Simulation summary

formula, case, functional, remark, +1/0 CTL referenced to the 4H-SiC VBM [eV], 0/-1 CTL referenced to the 4H-SiC VBM [eV]
a Si vacancy near the interface of SiO2 on the polar faces of 4H-SiC, "3.2 Å into the 4H-SiC from interface 1, the Si face, (0001), of 4H-SiC against SiO2", r²SCAN, one site in one model; a metastable level in HSE06; the defect moves or rebonds away from this site; the same calculation in HSE06 missed its lab check, 1.60, 0.83